Computed values

DFT-r2SCAN predicts that K3(B12H12)Br (R-3m) has a potassium 3p occupation number per atom of 6.0, an occupied K 3p band center relative to the valence band maximum of -12.10 eV, a boron 2p occupation number per atom of 2.5, a hydrogen 1s occupation number per atom of 1.0, an occupied H 1s band center relative to the valence band maximum of -3.01 eV and a bromine 4p occupation number per atom of 5.8. DFT-r2SCAN gives GeO2 (Fddd) a germanium 4s occupation number per atom of 0.5, an occupied Ge 4s band center relative to the valence band maximum of -7.58 eV, a germanium 4p occupation number per atom of 0.9, an occupied Ge 4p band center relative to the valence band maximum of -3.87 eV, an oxygen 2p occupation number per atom of 5.1 and an occupied O 2p band center relative to the valence band maximum of -1.87 eV. DFT-r2SCAN gives Ca6GeIn5 (Cmmm) a germanium 4p occupation number per atom of 3.8 and a germanium 4p band centre (filled states only, Fermi level at zero) of -1.69 eV. DFT-r2SCAN gives PtS (P42/mmc) a platinum 5d occupation number per atom of 8.7, an occupied Pt 5d band center relative to the valence band maximum of -2.80 eV, a sulfur 3p occupation number per atom of 4.4 and an occupied S 3p band center relative to the valence band maximum of -4.72 eV. DFT-r2SCAN predicts that Ge2Mg8Pt (C2/m) has a platinum 5d occupation number per atom of 9.5, a platinum 5d band centre (filled states only, Fermi level at zero) of -3.66 eV, a germanium 4s occupation number per atom of 1.8, a germanium 4s band centre (filled states only, Fermi level at zero) of -8.85 eV, a germanium 4p occupation number per atom of 4.5 and a germanium 4p band centre (filled states only, Fermi level at zero) of -2.97 eV. DFT-r2SCAN predicts that AuNb6Pd (Cmmm) has a niobium 4d occupation number per atom of 4.2, a niobium 4d band centre (filled states only, Fermi level at zero) of -1.97 eV, a palladium 4d occupation number per atom of 9.1, a palladium 4d band centre (filled states only, Fermi level at zero) of -3.92 eV, a gold 5d occupation number per atom of 9.4 and a gold 5d band centre (filled states only, Fermi level at zero) of -5.61 eV. r2SCAN+rVV10 gives Ce3KS6 (P2_1/m) a potassium 3p occupation number per atom of 6.0, a potassium 3p band centre (filled states only, Fermi level at zero) of -13.51 eV, a cerium 5d occupation number per atom of 2.0, a cerium 4f occupation number per atom of 1.1, a cerium 4f band centre (filled states only, Fermi level at zero) of -1.13 eV and a sulfur 3p occupation number per atom of 4.6. DFT-r2SCAN predicts that GaPd6Ta (P4/mmm) has a gallium 4p occupation number per atom of 2.0 and a gallium 4p band centre (filled states only, Fermi level at zero) of -4.14 eV. DFT-r2SCAN predicts that Ag2GeS2Se2Sr (C2) has a silver 4d occupation number per atom of 9.8, an occupied Ag 4d band center relative to the valence band maximum of -4.43 eV, a germanium 4s occupation number per atom of 1.2, an occupied Ge 4s band center relative to the valence band maximum of -11.20 eV, a germanium 4p occupation number per atom of 2.2 and a selenium 4p occupation number per atom of 4.8. DFT-r2SCAN gives B9Cs4S9 (P-1) a cesium 5p occupation number per atom of 6.0, an occupied Cs 5p band center relative to the valence band maximum of -7.62 eV, a boron 2p occupation number per atom of 2.4, a sulfur 3p occupation number per atom of 4.5 and an occupied S 3p band center relative to the valence band maximum of -2.13 eV. r2SCAN+U predicts that F6FeNiZn (P4_2nm) has a fluorine 2p occupation number per atom of 5.8 and an occupied F 2p band center relative to the valence band maximum of -5.45 eV. DFT-r2SCAN predicts that PdRh5V6 (Pm) has a vanadium 3d occupation number per atom of 3.8, a vanadium 3d band centre (filled states only, Fermi level at zero) of -2.13 eV, a rhodium 4d occupation number per atom of 8.2, a rhodium 4d band centre (filled states only, Fermi level at zero) of -3.39 eV, a palladium 4d occupation number per atom of 9.1 and a palladium 4d band centre (filled states only, Fermi level at zero) of -4.15 eV.